crystal & symmetry & case & functional & remark & result \\
\hline
ZrZnO₃ & #148 & - & r²SCAN & - & static permittivity 21.7 \\
LaAu2Sn2 & I4/mmm & - & MS2 & - & density of states within about 0.2 eV of the Fermi level 0.325 states/eV per atom \\
Si3GeSn2 & I-4m2 & +2% biaxial strain in the (001) plane & PET-OMAD-S (machine-learned potential) & - & energy relative to the unstrained cell 5.464 meV/atom; mean in-plane stress, positive in tension 1.713 GPa \\
TaAlPb₂O₆ & #225 & - & HSE06 & without LO-TO splitting & top optical phonon 848 cm⁻¹ \\
IrNaRbCsCl₆ & #216 & - & mBJ & - & mean electron mass 1.05 electron masses \\
AgLaMgCa & #99 & - & r²SCAN+SOC & doubtful & mean Fermi velocity 3.403 10⁵ m/s \\
YKFr₂Cl₆ & #225 & - & HSE06 & - & theoretical smallest direct gap 6.313 eV \\
Al₃NP₂ & #186 & - & PBEsol & - & elastic constant C44 39.99 GPa; Poisson's ratio (Hill average) 0.302; Vickers hardness (empirical estimate) 7.079 GPa; longitudinal speed of sound in a polycrystal 7.992 km/s; transverse speed of sound in a polycrystal 4.257 km/s; elastic Debye temperature 553.0 K \\
CsKRb2Mg4As4 & I4mm & - & AM05 & - & hole mass (harmonic mean over directions) 0.623 m_e \\
Sn₂Ag₂Ni & #187 & - & r²SCAN & - & lowest optical phonon at the zone centre (negative if imaginary) 69.06 cm⁻¹ \\
NiCrBaAs₂ & #119 & +2.4% biaxial strain in the (100) plane & PET-OMat-S (machine-learned potential) & - & lowest optical phonon at the zone centre (negative if imaginary) 73.79 cm⁻¹ \\
Al₅P₂As₂Bi & #160 & -1.5% biaxial strain in the (0001) plane, other dimensions held & r²SCAN & without LO-TO splitting & top optical phonon 449 cm⁻¹ \\